DFT results

Q: What does PBEsol at r2SCAN's lattice give for a N vacancy neighboring P substituting for N in gallium nitride (GaN) (charge state +1, C1 symmetry)?
A: The ⟨d(P–Ga)⟩ over 4 Ga neighbors of the defect P is 2.218 Å.